Q: What does r2SCAN+rVV10 shifted to the HSE06 gap give for RuOCl$_2$ [Immm]?
A: The refractive index at 589 nm is 6.37.

Q: What does r2SCAN shifted to the HSE06 gap give for Cs$_3$AcF$_7$ [Cm]?
A: The refractive index at 589 nm is 1.49.